[DFT-r2SCAN] low-density amorphous InGaZnO4 (5.53 g/cm³), O atom (of a hydroxyl; neighbours Ga at 1.88 Å (which has 4 O), In at 2.18 Å (5 O); H at 0.988 Å; 0.99 Å from the defect) at interstitial H (charge +1; as a hydroxyl; nearest metals Ga at 2.3 Å, In at 2.8 Å, In at 2.9 Å, In at 3.2 Å and In at 3.3 Å) (remark: such values missed their lab check; a learned potential made the glass): quadrupole coupling C_Q of ¹⁷O = 7.29 MHz, field-gradient asymmetry η = 0.45